Simulation summary

In3Ag5 (P3m1, No. 156), neutral V_Ag (site 1 of 5), Ag-rich environment, 32 atoms per supercell / r2SCAN+rVV10 / E_f: 0.65 eV
Al4CO4 (aluminum tetraoxycarbide) (Cmc2_1, No. 36), P_Al (site 1 of 3), 12.5% P substitution / HSEsol / calculated largest gap near EF: 3.871 eV / calculated HOMO-LUMO energy gap ΔEHL: 3.871 eV